Task: estimate the GGA-PBEsol result for a 2-atom Co cluster on bare monoclinic ZrO2(-111) (lowest form found, unreacted with the surface) (remark: the same calculation in r2SCAN+rVV10 missed its lab check).
Answer: energy per atom relative to the bulk metal 2.66 eV and binding energy per atom against free atoms (positive if bound) 3.16 eV

Q: What does r²SCAN give for (100) cleavage with P replacing Mo atoms at the fracture plane in cubic molybdenum (Mo) [No. 229] (2.52 P per nm² or 1 per 4 primitive cells of the plane, neutral cell, cut between atomic planes 1.58 Å apart, with P on the relaxed surface after cleaving) (remark: r2SCAN probably overstates the clean faces' magnetism)?
A: The work function (of the face with P) is 3.5 eV.